We ran PBE on a 2D sheet of CuCl2 (cupric chloride) and found that its IP is 6.6 eV.